Simulation summary

compound & space group & case & theory & remark & workfunction [eV] \\
\hline
tetragonal N1 S1 Zr4(100) surface & I4_1md & 7.9 Å thick layer & LDA & - & 3.57 \\
tetragonal Cu1 Rh1 Si2 Zr1(100) surface & I-4m2 & 7.5 Å thick layer & HSE06 & - & 4.44 \\
Hf1 Si2 Ta2 Zr1 & - & (100)-oriented slab, roughly 8 angstroms thick & PBEsol & - & 4.20 \\
hexagonal P1 Te1 Y2(11-20) surface & P6_3/mmc & 8.1 Å thick layer & PBEsol & - & 3.52 \\
Ir1 Yb1 & - & (110)-oriented slab, thickness ≈ 12 Å, Pd substituted for the outermost Ir & HSE06 & - & 3.01 \\
orthorhombic Ag1 Hf1 Sc1(100) surface & Pnma & 9.5 Å thick layer & r²SCAN & - & 3.45 \\
Nb1 Pt2 & - & (110)-oriented slab, roughly 10 angstroms thick & PBEsol & - & 4.92 \\
orthorhombic Ni1 Ti1(010) surface & Pnma & 4.1 Å thick layer & HSE06 & - & 4.32 \\
tetragonal Ga3 Ti5(101) surface & I4/mcm & 4.4 Å thick layer & HSE06 & - & 3.90 \\
W5Mo & C2/m & (110) surface, 6.0 Å film & r²SCAN & - & 4.15 \\
trigonal Ag2 Cr1 O2(10-10) surface & P-3m1 & 7.6 Å thick layer & r²SCAN & - & 4.63 \\
trigonal Al1 Cr2(10-10) surface & P-3m1 & 14.1 Å thick layer & PBEsol & - & 4.00 \\
Ga8Al3 & C2/m & (100) surface, 12.8 Å film & HSE06 & - & 4.33 \\
Fe3Co2Ni & P3m1 & (11-20) surface, 7.3 Å film & LDA & not the ground state & 4.13 \\
cubic Nb1 Rh1 Sb1(110) surface & F-43m & 6.5 Å thick layer & PBEsol & - & 4.44 \\
L10 VRh(110) surface & - & 21.0 Å thick layer & r2SCAN+rVV10 & - & 4.71 \\
hexagonal B2 Nb4 S1 Sn1(11-20) surface & P-6m2 & 6.6 Å thick layer & r2SCAN+SOC & - & 4.07 \\
ε-Ti2N(110) surface & P4_2/mnm & 10.4 Å thick layer & HSE06 & - & 3.58 \\
Nb1 Rh1 & - & (001)-oriented slab, thickness ≈ 11 Å, Ta substituted for the outermost Nb & BLYP & - & 4.12 \\
trigonal Ag1 Cu3 Ti2(11-20) surface & P3m1 & 8.1 Å thick layer & PBEsol & - & 3.96 \\
orthorhombic Al1 Mn1(100) surface & Pmma & 14.9 Å thick layer & r²SCAN & doubtful & 4.63 \\
orthorhombic Au3 Sc1(001) surface & Pmmn & 10.0 Å thick layer & r²SCAN & - & 4.44 \\
monoclinic Fe1 Ni6 Pt2(100) surface & C2/m & 7.7 Å thick layer & LDA & - & 4.69 \\
Ag1 Mg3 Sr4 & - & (110)-oriented slab, thickness: approx. 11 Å, indexing: ordered cell, substitution: Ba for outermost Sr & HSE06 & - & 2.58 \\